## an isolated pair of neutral Sn and W atoms, lowest electronic state found, head-on collision, by centre-of-mass energy
scalar-relativistic Hartree-Fock results
remark: not checked against measurements
distance of closest approach (at 300 eV): 0.991 Å
distance of closest approach (at 1000 eV): 0.742 Å
distance of closest approach (at 3000 eV): 0.546 Å

## isolated neutral He–Cd atom pair, lowest electronic state found, head-on collision, by centre-of-mass energy
scalar-relativistic ωB97M-V results
remark: not checked against measurements
distance of closest approach (at 1000 eV): 0.2785 Å
distance of closest approach (at 3000 eV): 0.157 Å

## isolated neutral Tc–Pb atom pair, lowest electronic state found, head-on collision, by centre-of-mass energy
scalar-relativistic ωB97M-V results
remark: not checked against measurements
distance of closest approach (at 300 eV): 0.996 Å
distance of closest approach (at 1000 eV): 0.748 Å
distance of closest approach (at 3000 eV): 0.547 Å

## isolated neutral Ni–Cs atom pair, lowest electronic state found, head-on collision, by centre-of-mass energy
scalar-relativistic r2SCAN results
remark: not checked against measurements
distance of closest approach (at 1000 eV): 0.634 Å
distance of closest approach (at 3000 eV): 0.4551 Å

## isolated neutral Li–Rh atom pair, lowest electronic state found, head-on collision, by centre-of-mass energy
scalar-relativistic LDA results
remark: not checked against measurements
distance of closest approach (at 1 eV): 1.389 Å
distance of closest approach (at 3 eV): 1.279 Å
distance of closest approach (at 10 eV): 1.106 Å
distance of closest approach (at 30 eV): 0.918 Å
distance of closest approach (at 100 eV): 0.692 Å
distance of closest approach (at 300 eV): 0.496 Å

## isolated neutral Sc–W atom pair, lowest electronic state found, head-on collision, by centre-of-mass energy
scalar-relativistic r2SCAN results
remark: not checked against measurements; lacks spin-orbit coupling, which matters here
distance of closest approach (at 1 eV): 1.713 Å
distance of closest approach (at 3 eV): 1.637 Å
distance of closest approach (at 10 eV): 1.488 Å
distance of closest approach (at 30 eV): 1.300 Å
distance of closest approach (at 100 eV): 1.058 Å

## isolated neutral Be–Sr atom pair, lowest electronic state found, head-on collision, by centre-of-mass energy
scalar-relativistic MP2 results
remark: not checked against measurements; less sure, as one determinant describes the pair poorly
distance of closest approach (at 1 eV): 2.618 Å
distance of closest approach (at 3 eV): 2.057 Å
distance of closest approach (at 10 eV): 1.443 Å

## isolated neutral Br–Pt atom pair, lowest electronic state found, head-on collision, by centre-of-mass energy
scalar-relativistic LDA results
remark: not checked against measurements
distance of closest approach (at 300 eV): 0.932 Å
distance of closest approach (at 1000 eV): 0.692 Å
distance of closest approach (at 3000 eV): 0.510 Å

## isolated neutral Xe–Tl atom pair, lowest electronic state found, head-on collision, by centre-of-mass energy
scalar-relativistic ωB97M-V results
remark: not checked against measurements
distance of closest approach (at 300 eV): 1.056 Å
distance of closest approach (at 1000 eV): 0.789 Å
distance of closest approach (at 3000 eV): 0.578 Å

## single gas-phase pair of neutral Au atoms, lowest electronic state found, head-on collision, by centre-of-mass energy
scalar-relativistic r2SCAN results
remark: not checked against measurements
distance of closest approach (at 1000 eV): 0.792 Å
distance of closest approach (at 3000 eV): 0.596 Å

## isolated neutral Zn–Mo atom pair, lowest electronic state found, head-on collision, by centre-of-mass energy
scalar-relativistic MP2 results
remark: not checked against measurements
distance of closest approach (at 1000 eV): 0.609 Å
distance of closest approach (at 3000 eV): 0.4329 Å

## isolated neutral V–Ir atom pair, lowest electronic state found, head-on collision, by centre-of-mass energy
scalar-relativistic MP2 results
remark: not checked against measurements
distance of closest approach (at 300 eV): 0.845 Å
distance of closest approach (at 1000 eV): 0.635 Å
distance of closest approach (at 3000 eV): 0.4564 Å

## isolated neutral Al–Hg atom pair, lowest electronic state found, head-on collision, by centre-of-mass energy
scalar-relativistic Hartree-Fock results
remark: not checked against measurements
distance of closest approach (at 1 eV): 2.292 Å
distance of closest approach (at 3 eV): 1.982 Å
distance of closest approach (at 10 eV): 1.649 Å
distance of closest approach (at 30 eV): 1.353 Å
distance of closest approach (at 100 eV): 1.062 Å
distance of closest approach (at 300 eV): 0.816 Å

## an isolated pair of neutral Ne and Co atoms, lowest electronic state found, head-on collision, by centre-of-mass energy
scalar-relativistic MP2 results
remark: not checked against measurements
distance of closest approach (at 10 eV): 1.312 Å
distance of closest approach (at 30 eV): 1.075 Å
distance of closest approach (at 100 eV): 0.819 Å
distance of closest approach (at 300 eV): 0.594 Å
distance of closest approach (at 1000 eV): 0.4059 Å
distance of closest approach (at 3000 eV): 0.2613 Å

## an isolated pair of neutral Cu and Sb atoms, lowest electronic state found, head-on collision, by centre-of-mass energy
scalar-relativistic r2SCAN results
remark: not checked against measurements
distance of closest approach (at 1000 eV): 0.628 Å
distance of closest approach (at 3000 eV): 0.4534 Å

## an isolated pair of neutral B and Kr atoms, lowest electronic state found, head-on collision, by centre-of-mass energy
scalar-relativistic CCSD(T) results
remark: not checked against measurements
distance of closest approach (at 1000 eV): 0.3648 Å
distance of closest approach (at 3000 eV): 0.2177 Å

## isolated neutral Ti–Pd atom pair, lowest electronic state found, head-on collision, by centre-of-mass energy
scalar-relativistic MP2 results
remark: not checked against measurements
distance of closest approach (at 3000 eV): 0.4098 Å

## isolated neutral Nb–Pt atom pair, lowest electronic state found, head-on collision, by centre-of-mass energy
scalar-relativistic LDA results
remark: not checked against measurements; lacks spin-orbit coupling, which matters here
distance of closest approach (at 1 eV): 1.686 Å
distance of closest approach (at 3 eV): 1.647 Å
distance of closest approach (at 10 eV): 1.547 Å
distance of closest approach (at 30 eV): 1.393 Å
distance of closest approach (at 100 eV): 1.172 Å

## isolated neutral Rh–Ag atom pair, lowest electronic state found, head-on collision, by centre-of-mass energy
scalar-relativistic r2SCAN results
remark: not checked against measurements
distance of closest approach (at 1000 eV): 0.699 Å
distance of closest approach (at 3000 eV): 0.502 Å

## isolated neutral Ni–Os atom pair, lowest electronic state found, head-on collision, by centre-of-mass energy
scalar-relativistic CCSD(T) results
remark: not checked against measurements; lacks spin-orbit coupling, which matters here
distance of closest approach (at 30 eV): 1.303 Å
distance of closest approach (at 100 eV): 1.069 Å

## isolated neutral B–Sn atom pair, lowest electronic state found, head-on collision, by centre-of-mass energy
scalar-relativistic MP2 results
remark: not checked against measurements
distance of closest approach (at 1 eV): 1.622 Å
distance of closest approach (at 3 eV): 1.527 Å
distance of closest approach (at 10 eV): 1.341 Å
distance of closest approach (at 30 eV): 1.102 Å
distance of closest approach (at 100 eV): 0.828 Å
distance of closest approach (at 300 eV): 0.612 Å

## isolated neutral Ni–In atom pair, lowest electronic state found, head-on collision, by centre-of-mass energy
scalar-relativistic MP2 results
remark: not checked against measurements
distance of closest approach (at 30 eV): 1.342 Å
distance of closest approach (at 100 eV): 1.095 Å
distance of closest approach (at 300 eV): 0.852 Å

## isolated neutral Ti–W atom pair, lowest electronic state found, head-on collision, by centre-of-mass energy
scalar-relativistic PBE0 results
remark: not checked against measurements
distance of closest approach (at 300 eV): 0.836 Å
distance of closest approach (at 1000 eV): 0.621 Å
distance of closest approach (at 3000 eV): 0.4449 Å

## an isolated pair of neutral Ne and As atoms, lowest electronic state found, head-on collision, by centre-of-mass energy
scalar-relativistic Hartree-Fock results
remark: not checked against measurements
distance of closest approach (at 1000 eV): 0.4355 Å
distance of closest approach (at 3000 eV): 0.2856 Å